With rev-vdW-DF2, we obtain for SiH2I2* → SiH2I* + I* on Cl-precovered, Si-terminated NiSi2(111) (8.7 Cl/nm²) (slab cell with a surface area of 1.15 nm²) (remark: the barrier may be too high, as the path starts above the reactants' lowest state; the surface itself rearranges; the layer rearranges into a higher form than its reference, and a lower one may exist) a I-Si distance in the transition state (breaking bond) of 2.77 Å, a magnitude of the transition state's imaginary frequency (rigid slab) of 34 cm-1, a net Bader charge on the adsorbate in the transition state of -0.04 e and a zero-point correction to the forward barrier of -0.02 eV. Calculations on the SiH2I2* → SiH2I* + I* step on Ni/Si-terminated NiSi(111) carrying 1.9 preadsorbed N,N'-dimethylacetamidinate (Me-amd) ligands per nm² (1.54 nm² cell, Me-amd: N,N'-dimethylacetamidinate) with rev-vdW-DF2 (remark: the saddle has no imaginary mode on a rigid slab; the layer rearranges into a higher form than its reference, and a lower one may exist; the search may have missed a lower arrangement of the layer; the barrier may be too low, as DFT didn't follow the whole path) yield a I-Si distance in the transition state (breaking bond) of 2.73 Å and a net Bader charge on the adsorbate in the transition state of -0.77 e. Calculations on the surface reaction SiI2(a) → SiI(a) + I(a) on the Si termination of HfSi(210) (unit cell axes b < c < a) with rev-vdW-DF2 yield a I-Si distance in the transition state (breaking bond) of 3.33 Å, a magnitude of the transition state's imaginary frequency (rigid slab) of 97 cm-1, a net Bader charge on the adsorbate in the transition state of -0.78 e and a zero-point correction to the forward barrier of -0.01 eV.